Computed values

At the r2SCAN meta-GGA level, Mg4Zn4S3O2SeTe2 (space group Pmm2) (remark: doubtful: the cell and its end members may not have kept one structure) shows an energy of mixing from Zn8S3O2SeTe2 and Mg8S3O2SeTe2 in the Pmm2 structure of 10.07 meV/atom.